initially clean W(110) with 28.3 H atoms added per nm², recoil ejection of H from the surface, kick along the outward normal to the H atom, which has 1 H-W bond to the surface and is outermost, 0.85 nm² cell at 0 K | r2SCAN molecular dynamics (remark: not checked against measurements) | estimated asymptotic outward kinetic energy of H for an initial recoil energy of 2.563 eV 0.08 eV | estimated asymptotic outward kinetic energy of H for an initial recoil energy of 3.762 eV 1.28 eV
α-cristobalite SiO2(101) with 4.9 Si-CH3 per nm², recoil ejection of H from the surface, kick along the outward normal to the H atom, which has 1 H-C bond to the surface and is outermost, 1.63 nm² cell at 0 K | r2SCAN molecular dynamics (remark: not checked against measurements) | estimated asymptotic outward kinetic energy of H for an initial recoil energy of 5.198 eV 0.05 eV | estimated asymptotic outward kinetic energy of H for an initial recoil energy of 5.484 eV 0.26 eV | estimated asymptotic outward kinetic energy of H for an initial recoil energy of 7.065 eV 1.91 eV
initially bare Si(100), with buckled dimers (p(2×2)), then modified (added HF: 1.7 per nm²), recoil ejection of H from the surface, kick along the outward normal to the H atom, which has 1 H-Si bond to the surface and lies 0.07 Å below the highest atom, 1.18 nm² cell at 0 K | r2SCAN molecular dynamics (remark: not checked against measurements) | estimated asymptotic outward kinetic energy of H for an initial recoil energy of 3.681 eV 0.09 eV | estimated asymptotic outward kinetic energy of H for an initial recoil energy of 5.176 eV 1.64 eV